Calculated properties

PET-OMAD-S (machine-learned potential) run on Sn [P63/mmc] finished: bulk modulus K = 41 GPa [experiment: Sn (I41/amd): bulk modulus 52.3 GPa]
PBE+D3(BJ) run on trigonal ordered SnS₁.₅Se₀.₅ [P3m1, trigonal], pressurized to 1 GPa (remark: without LO-TO splitting) finished: highest phonon wavenumber at q = 0 (without LO–TO splitting) = 339 cm⁻¹
vdW-DF-cx run on monoclinic Pt₄SSe₄Te₃ [Cm, monoclinic] finished: electronic density of states near the Fermi level (within about 0.4 eV) = 0.304 states/eV per atom
HSE06@PBE run on tetragonal HfSiO₄ [I4₁md, tetragonal], pressurized to 10 GPa finished: calculated direct band gap = 5.386 eV
GGA-PBEsol run on trigonal NbMo₂ [P3̄m1, trigonal], +4.5% [11̄00]/[0001] shear strain finished: electronic density of states near the Fermi level (within about 0.2 eV) = 0.548 states/eV per atom, strain energy = 12.14 meV atom⁻¹, shearing stress (τ) = 5.485 GPa
revPBE run on tetragonal HfCo₂Si₂ [I4/mmm, tetragonal] finished: electronic density of states near the Fermi level (within about 0.2 eV) = 0.539 states/eV per atom
GGA-PBE run on orthorhombic MgLa₁₂Fe₆ [Immm, orthorhombic] finished: formation energy = 0.1 eV per atom
GGA-PBE run on monoclinic HfTaNb₂N₄ [P2/m, monoclinic] finished: electronic density of states near the Fermi level (within about 0.2 eV) = 0.405 states/eV per atom